Simulation summary

Formula	System	Method	Remark	Reaction energy of the ligand's uptake [eV]
α-AlF3(01-12), five-coordinated site	reaction Al(OH)* + F* + H2O(g) → Al(OH)2* + HF(g) at a top Al atom (originally bonded to 5 F), 1.92 nm² cell	r2SCAN+rVV10	not checked against measurements	0.23